Compound & Case & Theory & Remark & Calculated ΔE$_{g}$ on doping (host-like band edges) [eV] \\
\hline
rutile GeO$_{2}$ (P42/mnm) doped with Hf on 2.08% of the Ge sites (7.5×10²⁰ cm⁻³) & regularly spaced neutral dopants, constrained to the pristine r2SCAN cell, no SO coupling & TASK on r2SCAN geometries & the same calculation in HSE06 missed its lab check & 0.111 \\
Zn$_{2}$SnO$_{4}$ (P$_{4122}$) doped with 3.1×10^21 cm^-3 In on Zn sites (12.5% substitution) & charge-neutral periodic doping, site bonded to 4 oxygen atoms, cell fixed to the undoped r2SCAN lattice, dopant site symmetry 2, no spin-orbit interaction & LAK on r2SCAN geometries & the same calculation in HSE06 missed its lab check; another form is close in energy, and other methods may prefer it & -0.271 \\